Calculated properties

A surface Cu atom (bonded to 9 Cu, and to Br of the adsorbate; level with the adsorbate-free surface's top heavy atom; one of 4 alike) beside intact adsorbed TiBr4 on pristine Cu(111) (θ = 1.14 nm⁻²) was studied in r2SCAN on r2SCAN+rVV10 geometries, where its Bader charge of Cu (ground state) equals 0.08 e and its Bader charge of Cu (with the core hole, counting its charge) equals 0.58 e.